Calculated properties

ZnAl5 (space group #38) / r2SCAN / N_3d(E_F) of Zn in states/(eV·Zn atom) 0.015 / N_3p(E_F) of Al in states/(eV·Al atom) 0.26